DFT results

- FeI2 (space group P-3m1), In substituting for Fe, 1 in 8: rev-vdW-DF2 substitutional energy -0.94 eV
- ordered CuSe0.5Te0.5 (space group Pmm2), indium-on-copper substitution (In_{Cu}) (8-fold site), 1 in every 16 substituted: PBE+D3(BJ) (remark: doubtful) substitutional energy -0.20 eV
- NiCo2S4 (space group I41/amd), Mg substituting for Co, 1 in 8: PET-OMat-S (machine-learned potential) substitutional energy -0.11 eV
- HfO2 (space group Pca21), Cu substituting for Hf, 1 in 8: PET-OMat-S (machine-learned potential) substitutional energy 11.41 eV
- Li5GaN2Te (space group P4/mmm), Cl substituting for Te, 1 in 4: PBE (remark: doubtful: it includes the strain energy of another functional's geometry) substitutional energy -1.27 eV
- Hf2 O9 Sr3 Ta1 (space group P4/mmm), nitrogen-on-oxygen substitution (N_{O}) (site 2 of 4), 1 in every 18 substituted: PBEsol substitutional energy 2.34 eV
- Nb2CSn MAX phase (space group P63/mmc), phosphorus-on-carbon substitution (P_{C}), 1 in every 8 substituted: PBEsol (remark: doubtful) substitutional energy 0.63 eV
- NiAs-type SnCu, cobalt-on-copper substitution (Co_{Cu}), 1 in every 16 substituted: r²SCAN (remark: doubtful: it includes the strain energy of another functional's geometry) substitutional energy 0.08 eV
- ordered W0.5Mo0.5O3 (space group P4cc), phosphorus-on-oxygen substitution (P_{O}) (next to 1 W), 1 in every 24 substituted: rSCAN (remark: doubtful: it includes the strain energy of another functional's geometry) substitutional energy 5.78 eV
- Pd1 Pt1 Se4 (space group P21/c), iodine-on-selenium substitution (I_{Se}) (site 2 of 2), 1 in every 16 substituted: LDA (remark: doubtful: it includes the strain energy of another functional's geometry) substitutional energy 0.57 eV
- ordered BaHf0.5Zr0.5O3 (space group P4/mmm), sodium-on-barium substitution (Na_{Ba}), 1 in every 6 substituted: PBEsol substitutional energy 4.85 eV
- ordered CuIn0.5Ga0.5Se2 (space group I-4), mercury-on-gallium substitution (Hg_{Ga}), 1 in every 4 substituted: PET-OMat-S (machine-learned potential) substitutional energy 1.12 eV